First-principles data

| formula | symmetry | theory | result |
|---|---|---|---|
| Ba$_{4}$AlSbO$_{8}$ | Cmmm | r²SCAN | volumetric mass density 6.38 g/cc; energy above the convex hull of competing phases -3 meV per atom; atomization energy per atom 5.42 eV atom⁻¹ |
| cesium lanthanum iron oxide CsLaFe$_{2}$O$_{5}$ | P2$_{1}$/c | r2SCAN+U | maximum local moment m$_{max}$ 3.64 Bohr magnetons; spontaneous magnetization 0.00 T; magnetic energy difference ΔE = E$_{other}$ − E$_{FM}$ (lowest-energy other order) -215.8 meV per magnetic atom |
| strontium palladium oxide SrPdO$_{2}$ | P4/mmm | HSE06 | theoretical E$_{g}$ 0.41 eV |
| cesium lead manganese sulfide Cs$_{4}$PbMnS$_{4}$ | I222 | GGA-PBE | atomic volume 37.3 Å³ per atom |
| IrSCl3 | Cm | r2SCAN, static, by perturbation theory | zero-frequency second-order non-linear optical coefficient d of the powder 9.85 pm/V; largest static nonlinear optical coefficient d for parallel polarisations 22.12 pm/V |
| potassium silver copper fluoride K$_{2}$AgCuF$_{6}$ | P4/mbm | r²SCAN | volumetric mass density 4.05 g/cc; energy above the convex hull of competing phases 26 meV per atom; atomization energy per atom 3.59 eV atom⁻¹ |
| SrFe2O4 | R32 | r2SCAN linear response, Monte Carlo | Néel temperature from linear-response theory 1053 K |
| potassium thallium telluride KTlTe$_{2}$ | I$\bar{4}$ | HSE06 | theoretical E$_{g}$ 0.42 eV |